Simulation summary

* Sc4RuPd2In [R-3m]: r²SCAN PDOS(EF) of scandium 3d orbitals per eV per atom of Sc 0.55, PDOS(EF) of ruthenium 4d orbitals per eV per atom of Ru 0.43, PDOS(EF) of palladium 4d orbitals per eV per atom of Pd 0.35, PDOS(EF) of indium 5s orbitals per eV per atom of In 0.053, PDOS(EF) of indium 5p orbitals per eV per atom of In 0.66
* Bi8Te3 [R-3m]: r²SCAN+rVV10 PDOS(EF) of bismuth 6s orbitals per eV per atom of Bi 0.005, PDOS(EF) of bismuth 6p orbitals per eV per atom of Bi 0.057, PDOS(EF) of tellurium 5s orbitals per eV per atom of Te 0.011, PDOS(EF) of tellurium 5p orbitals per eV per atom of Te 0.022
* La5NiGa2 [Pbam]: r²SCAN PDOS(EF) of lanthanum 5d orbitals per eV per atom of La 0.92, PDOS(EF) of lanthanum 4f orbitals per eV per atom of La 0.10, PDOS(EF) of nickel 3d orbitals per eV per atom of Ni 0.29, PDOS(EF) of gallium 4s orbitals per eV per atom of Ga 0.024, PDOS(EF) of gallium 4p orbitals per eV per atom of Ga 0.68
* Y2CoCuAl4 [Amm2]: r²SCAN PDOS(EF) of yttrium 4d orbitals per eV per atom of Y 0.57, PDOS(EF) of cobalt 3d orbitals per eV per atom of Co 0.71, PDOS(EF) of copper 3d orbitals per eV per atom of Cu 0.061, PDOS(EF) of aluminum 3p orbitals per eV per atom of Al 0.26